{"formula": "α-cristobalite SiO2(101) with 4.9 single silanols per nm²", "case": "reaction Ge-O-H* + InMe3 → Ge-O-InMe2* + CH4 (next cycle's ligand exchange; following O-H* + GeCl4 → O-GeCl3* + HCl and then O-GeCl3* + H2O → O-GeCl2(OH)* + HCl and then O-GeCl2(OH)* + H2O → O-GeCl(OH)2* + HCl and then O-GeCl(OH)2* + H2O → O-Ge(OH)3* + HCl; the grafted Ge is bonded to one O of the surface), 1.63 nm² cell", "xc": "transition-state theory on HSE06-D3(BJ)//r²SCAN+rVV10", "remark": "r2SCAN+rVV10 missed its lab check on barriers", "log_10 k(300 °C) for barrier crossing by the adsorbed reactant (k in s⁻¹)": 7.3, "log_10 k(400 °C) for barrier crossing by the adsorbed reactant (k in s⁻¹)": 8.1}
{"formula": "clean, stepped (001) surface of silicon (2×1, SB steps, rebonded edge)", "case": "reaction C2H2(g) → C2H2* (addition to dangling bonds; one C atom bonds to each site) at two neighbouring rebonded atoms at a step's foot (bare Si and bare Si), 4.73 nm² surface cell", "xc": "transition-state theory on rev-vdW-DF2//r²SCAN+rVV10", "remark": "r2SCAN+rVV10 missed its lab check on barriers; a barrierless path may exist; a higher saddle may lie on the way; a lower path may exist; a structure isn't fully relaxed; its electronic state is in doubt; the saddle may be that of another motion; the steps were kept buckled, though a level form with spins is lower in some methods; the surface has already gained unpaired spins", "base-10 logarithm of the rate constant (s⁻¹) at 400 °C, with the adsorbed state as the initial state": -0.7, "base-10 logarithm of the rate constant (s⁻¹) at 600 °C, with the adsorbed state as the initial state": 2.9, "base-10 logarithm of the rate constant (s⁻¹) at 800 °C, with the adsorbed state as the initial state": 5.1, "base-10 logarithm of the rate constant (s⁻¹) at 1000 °C, with the adsorbed state as the initial state": 6.7}
{"formula": "β-phase Si3N4(0001) at coverages of 6.0 NH2 nm⁻² and 6.0 NH nm⁻²", "case": "reaction N-H* + SiBr4 → N-SiBr3* + HBr (first ligand exchange), 1.50 nm² supercell", "xc": "transition-state theory on HSE06-D3(BJ)//r²SCAN+rVV10 with a ωB97M-V cluster correction", "remark": "r2SCAN+rVV10 missed its lab check on barriers", "log_10 k(300 °C) for barrier crossing by the adsorbed reactant (k in s⁻¹)": 9.0, "log_10 k(400 °C) for barrier crossing by the adsorbed reactant (k in s⁻¹)": 9.4}
{"formula": "Ge(111), with one H on each top Ge atom", "case": "etch step (*Ge)Si(OH)3 + HF(g) + H2O(g) → *GeH + H2O(g) + SiF(OH)3(g) (HF breaking the last Si-Ge back bond, with H2O as the proton's relay), 1.25 nm² cell", "xc": "transition-state theory on rev-vdW-DF2//r²SCAN+rVV10", "remark": "r2SCAN+rVV10 missed its lab check on barriers", "log10 of the forward rate constant (s⁻¹) at 25 °C, starting from the adsorbed reactant": -6.1, "log10 of the forward rate constant (s⁻¹) at 250 °C, starting from the adsorbed reactant": 1.1, "log10 of the forward rate constant (s⁻¹) at 600 °C, starting from the adsorbed reactant": 4.9}
{"formula": "α-AlF3(01-12) + 1 AlF3", "case": "ligand transfer F* + AlCl3 → Cl* + AlFCl2, which hands Cl to the added Al atom (originally bonded to 5 F), 1.92 nm² surface cell", "xc": "transition-state theory on rev-vdW-DF2//r²SCAN+rVV10", "remark": "r2SCAN+rVV10 missed its lab check on barriers; a higher saddle may lie on the way; a lower path may exist; the barrier may be largely the molecule's release from another site; the products lie above the transition state", "base-10 logarithm of the forward rate constant in s⁻¹ at 150 °C, with the adsorbed state as the initial state": -6.4, "base-10 logarithm of the forward rate constant in s⁻¹ at 250 °C, with the adsorbed state as the initial state": -2.5, "base-10 logarithm of the forward rate constant in s⁻¹ at 350 °C, with the adsorbed state as the initial state": 0.1}
{"formula": "Pt(111) surface, no adsorbates or surface termination groups", "case": "reaction C5H5* → C5H4* + H* (ligand's decomposition on a metal; following CpH → C5H5* + H), 1.07 nm² surface cell", "xc": "transition-state theory on r²SCAN+rVV10", "remark": "its electronic state is in doubt", "log10 of the rate coefficient for crossing the barrier, in s⁻¹, at 100 °C": -3.4, "log10 of the rate coefficient for crossing the barrier, in s⁻¹, at 200 °C": 0.3, "log10 of the rate coefficient for crossing the barrier, in s⁻¹, at 300 °C": 2.8, "log10 of the rate coefficient for crossing the barrier, in s⁻¹, at 400 °C": 4.5}
{"formula": "otherwise clean AlSb(110)", "case": "reaction AsH2C(CH3)3(g) + CH3* → AsHC(CH3)3* + CH4(g) (exchange with a surface group; the molecule's H atom bonds to the surface group's C atom, and the rest of the molecule stays on the surface) at a surface Al atom, a neighbouring Sb bears H, 1.61 nm² cell", "xc": "transition-state theory on r²SCAN+rVV10", "remark": "not checked against measurements", "base-10 logarithm of the rate constant (s⁻¹) at 400 °C, with the adsorbed state as the initial state": 3.7, "base-10 logarithm of the rate constant (s⁻¹) at 550 °C, with the adsorbed state as the initial state": 5.3, "base-10 logarithm of the rate constant (s⁻¹) at 700 °C, with the adsorbed state as the initial state": 6.4}
{"formula": "otherwise bare InN(10-10)", "case": "reaction Ga(C2H5)3(g) + NH2* → NH(Ga(C2H5)2)* + C2H6(g) (exchange with a surface group; the two bonds swap partners) at a surface In atom, with an H-terminated N neighbour, 1.61 nm² supercell", "xc": "transition-state theory on RPBE//r²SCAN+rVV10", "remark": "not checked against measurements; a higher saddle may lie on the way; other bonds change too; the surface rearranged as it relaxed", "log10 of the rate constant in s⁻¹ from an intermediate at 400 °C": -5.4, "log10 of the rate constant in s⁻¹ from an intermediate at 550 °C": -2.0, "log10 of the rate constant in s⁻¹ from an intermediate at 700 °C": 0.3}
{"formula": "hydroxylated α-Al2O3(0001), with 15.3 bridging OH per nm²", "case": "reaction O-H* + (O)2Ti(OiPr)2* → (O)3Ti(OiPr)* + iPrOH (later ligand exchange; following O-H* + Ti(OiPr)4 → O-Ti(OiPr)3* + iPrOH and then O-H* + O-Ti(OiPr)3* → (O)2Ti(OiPr)2* + iPrOH; the grafted Ti is bonded to two O and one OH of the surface), 1.37 nm² cell", "xc": "transition-state theory on r²SCAN+rVV10", "remark": "this method missed its lab check on barriers; the products lie above the transition state", "base-10 logarithm of the first-order rate constant in s⁻¹ from the initial state at 100 °C": 9.2, "base-10 logarithm of the first-order rate constant in s⁻¹ from the initial state at 200 °C": 10.0, "base-10 logarithm of the first-order rate constant in s⁻¹ from the initial state at 300 °C": 10.5, "base-10 logarithm of the first-order rate constant in s⁻¹ from the initial state at 400 °C": 10.8}
{"formula": "otherwise H-passivated 3C-SiC(001)-2×1", "case": "reaction PH2* → PH* + H* (decomposition of an adsorbed fragment; the group's H moves to a surface Si atom that is bonded to its site) at the two atoms of one dimer (Si-PH2 and bare Si), 1.52 nm² surface cell", "xc": "transition-state theory on ωB97M-V//r²SCAN+rVV10", "remark": "r2SCAN+rVV10 missed its lab check on barriers; the reference surface relaxed to a lower form", "log10 of the rate coefficient for crossing the barrier, in s⁻¹, at 1100 °C": 8.8, "log10 of the rate coefficient for crossing the barrier, in s⁻¹, at 1350 °C": 9.5, "log10 of the rate coefficient for crossing the barrier, in s⁻¹, at 1600 °C": 10.0}
{"formula": "Si0.5Ge0.5(100)-2×1 with one H saturating the dangling bond of each dimer atom", "case": "etch step (*Si)2Si(OH)2 + H2O(g) + H2O(g) → (*Si)Si(OH)3 + *SiH + H2O(g) (H2O breaking the Si-Si back bond, with a second H2O as the proton's relay; once the site has reacted with 1 H2O), reacting Si initially bonded to two O (1.64, 1.65 Å) and two Si (2.36, 2.36 Å), breaking the 2.36 Å bond, cell area 1.22 nm²", "xc": "transition-state theory on HSE06-D3(BJ)//r²SCAN+rVV10", "remark": "r2SCAN+rVV10 missed its lab check on barriers; one random arrangement of the alloy", "log10 of the forward rate constant (s⁻¹) at 25 °C, starting from the adsorbed reactant": -13.8, "log10 of the forward rate constant (s⁻¹) at 250 °C, starting from the adsorbed reactant": -3.2, "log10 of the forward rate constant (s⁻¹) at 600 °C, starting from the adsorbed reactant": 2.4}
{"formula": "TiO2 (rutile, P4₂/mnm, clean (110) surface)", "case": "ligand transfer O* + Hhfac → O-H* + hfac*, which hands hfac to a top Ti atom (originally bonded to 5 O), 1.15 nm² surface cell", "xc": "transition-state theory on r²SCAN+rVV10", "remark": "not checked against measurements; sensitive to the slab's thickness", "base-10 logarithm of the forward rate constant in s⁻¹ at 150 °C, with the adsorbed state as the initial state": 10.4, "base-10 logarithm of the forward rate constant in s⁻¹ at 250 °C, with the adsorbed state as the initial state": 10.9, "base-10 logarithm of the forward rate constant in s⁻¹ at 350 °C, with the adsorbed state as the initial state": 11.2}
{"formula": "H-covered, 2×2-reconstructed GaP(001) surface", "case": "reaction Mg(C5H5)2(g) + H* → MgC5H5* + C5H6(g) (exchange with a surface group; the molecule's C atom bonds to the surface group's H atom, and the rest of the molecule stays on the surface) at a surface P atom, each dimer carrying one hydrogen atom, supercell area 1.18 nm²", "xc": "transition-state theory on HSE06-D3(BJ)//r²SCAN+rVV10", "remark": "not checked against measurements; the products lie above the transition state", "base-10 logarithm of the rate constant (s⁻¹) at 400 °C, with the adsorbed state as the initial state": 7.9, "base-10 logarithm of the rate constant (s⁻¹) at 550 °C, with the adsorbed state as the initial state": 8.8, "base-10 logarithm of the rate constant (s⁻¹) at 700 °C, with the adsorbed state as the initial state": 9.5}
{"formula": "bare W(110)", "case": "reaction Me* → CH2* + H* (ligand's decomposition on a metal; following CH4 → Me* + H), 1.13 nm² cell", "xc": "transition-state theory on r²SCAN+rVV10", "log10 of the rate coefficient for crossing the barrier, in s⁻¹, at 100 °C": 7.0, "log10 of the rate coefficient for crossing the barrier, in s⁻¹, at 200 °C": 8.3, "log10 of the rate coefficient for crossing the barrier, in s⁻¹, at 300 °C": 9.2, "log10 of the rate coefficient for crossing the barrier, in s⁻¹, at 400 °C": 9.9}
{"formula": "adsorbate-free WC(0001) ending in a top layer of W", "case": "etch step CH3Cl(g) → CH3 (on 3 W) + Cl (on 3 W) (CH3Cl breaking its C-Cl bond), 0.88 nm² surface cell", "xc": "transition-state theory on rev-vdW-DF2//r²SCAN+rVV10", "remark": "not checked against measurements", "base-10 logarithm of the forward rate constant in s⁻¹ at 25 °C, with the adsorbed state as the initial state": 10.4, "base-10 logarithm of the forward rate constant in s⁻¹ at 250 °C, with the adsorbed state as the initial state": 11.6}
{"formula": "Nb(110) bearing 0.8 terrace F per nm²", "case": "etch step *NbF3 + *F → NbF4(g) (the Nb is an adatom, and takes F from the terrace), 1.23 nm² surface cell", "xc": "transition-state theory on r²SCAN+rVV10", "remark": "not checked against measurements; a higher saddle may lie on the way; the products lie above the transition state", "log10 of the rate coefficient for barrier crossing in s⁻¹ at 25 °C": 6.3, "log10 of the rate coefficient for barrier crossing in s⁻¹ at 250 °C": 9.2, "log10 of the rate coefficient for barrier crossing in s⁻¹ at 600 °C": 10.8}